Computed values

We ran DFT-r2SCAN on CrNbO3 (space group #167) and found that its formation energy is -2.3 eV/atom.